Within HSE06, BaHfN₂ (1 0 1) (P4/nmm) (terminated by Ba over N, from the bulk band edges) is found to have a conduction band minimum below the vacuum level of 0.68 eV.
Within r²SCAN, SrCu₂O₃ (1 0 1) (Cmmm) (terminated by SrCu₂O₃ over SrCu₂O₃, from the bulk band edges) is found to have a conduction band minimum below the vacuum level of 3.33 eV.
Within r²SCAN, the (10-10) facet of molybdenum dinitride (MoN₂) (P-6m2) (terminated by 2 N over Mo, from the bulk band edges) is found to have a conduction band minimum below the vacuum level of 3.99 eV.
Within r²SCAN, cubic strontium titanium oxide (1 1 0) (Pm-3m) (terminated by a half layer of O over SrTiO, from the bulk band edges) is found to have a conduction band minimum below the vacuum level of 4.12 eV. Experiment gives SrTiO3 (Pm-3m) an electron affinity of 3.9 eV.